{"compound": "a-InGaZnO4 (low density, 5.24 g/cc)", "system": "Zn atom (neighbours O at 1.92, 1.95 and 2.34 Å; H at 1.64 Å; nearest metal Zn at 2.64 Å; 1.64 Å from the defect) at interstitial H (charge -1; as H on metal; nearest metals Zn at 1.6 Å, Zn at 1.8 Å, Zn at 3.3 Å, Ga at 3.4 Å and Ga at 3.7 Å)", "method": "HSE06 ΔSCF on r2SCAN geometries", "remark": "not checked against measurements; a learned potential made the glass; usually not the lowest form at this charge; without the cell's charged background, about 0.2 eV higher per unit of positive charge", "core-level Zn 2p binding-energy shift (relative to its element's mean in the defect-free film) [eV]": 0.30}